DFT results

CdHgS2 (Pna21), (100) surface, 3.6 Å film | r2SCAN meta-GGA | surface energy 0.26 J/m²
Fr4ClBr3 (Pm-3m), neutral Fr vacancy (next to 6 Br), 32-atom cell, from the pure elements | r2SCAN meta-GGA | formation energy 5.18 eV